NbTaAg₆S₈ (P4̄m2) / MACE-MPA-0 (machine-learned potential) / average volume per atom 29.3 Å3/atom
Mg2Sc2Co (I4/mmm) / LAK (remark: doubtful: it relaxed to a cell whose proportions differ from the given one's by over 8%) / average volume per atom 20.8 Å3/atom